Within PBEsol, GaLiO<sub>6</sub>SiTi (#8) is found to have a calculated VBM–CBM gap of 2.32 eV.
ZnTcO₃ (Pca2₁) was studied in HSE06, where its calculated VBM–CBM gap equals 2.53 eV.